Calculated properties

Within r2SCAN meta-GGA, La4Pt3Ga16 (P4/mmm) is found to have a shortest Pt–Ga bond length of 2.61 Å, a nearest-neighbour Ga–Ga distance of 2.62 Å and a shortest La–Ga bond length of 3.09 Å.

Within r2SCAN meta-GGA, YbMgCdP2 (P3m1) is found to have a shortest Mg–P bond length of 2.58 Å, a shortest Cd–P bond length of 2.59 Å and a shortest Yb–P bond length of 2.93 Å.

Within r2SCAN meta-GGA, ZnIn5 (Cmmm) is found to have a shortest Zn–In bond length of 2.85 Å and a nearest-neighbour In–In distance of 3.22 Å.

Within r2SCAN meta-GGA, SiO2 (I4/mcm) is found to have a shortest Si–O bond length of 1.60 Å.

Li2EuGe (Pmmn) was studied in r2SCAN meta-GGA, where its nearest-neighbour Li–Li distance equals 2.65 Å, its shortest Li–Ge bond length equals 2.69 Å and its shortest Eu–Ge bond length equals 3.18 Å.

ordered InI0.2Cl0.8 (C2/m) was studied in r2SCAN+rVV10, where its shortest In–Cl bond length equals 2.78 Å and its shortest In–I bond length equals 3.37 Å.

SrAg2In2 (I4/mmm) was studied in r2SCAN meta-GGA, where its nearest-neighbour Ag–Ag distance equals 2.72 Å, its shortest Ag–In bond length equals 2.83 Å and its shortest Sr–Ag bond length equals 3.52 Å.

C12H12N2O2S (P-1) was studied in r2SCAN+rVV10, where its shortest H–O bond length equals 1.02 Å, its shortest C–H bond length equals 1.08 Å, its shortest C–O bond length equals 1.22 Å, its shortest C–N bond length equals 1.33 Å, its nearest-neighbour C–C distance equals 1.37 Å and its shortest C–S bond length equals 1.70 Å.

NH4AmHP3O10 (P-1) was studied in r2SCAN+rVV10, where its shortest H–O bond length equals 1.01 Å, its shortest N–H bond length equals 1.02 Å, its shortest P–O bond length equals 1.49 Å and its shortest Am–O bond length equals 2.37 Å.

Within r2SCAN meta-GGA, Ni2RuIr (I-4m2) is found to have a shortest Ni–Ir bond length of 2.55 Å and a shortest Ni–Ru bond length of 2.55 Å.

Within r2SCAN+U+rVV10, V3OF11 (P1) is found to have a shortest V–O bond length of 1.57 Å and a shortest V–F bond length of 1.73 Å.

Within r2SCAN+rVV10, TlScGeI6 (P312) is found to have a shortest Sc–I bond length of 2.89 Å, a shortest Ge–I bond length of 2.97 Å and a shortest Tl–I bond length of 3.41 Å.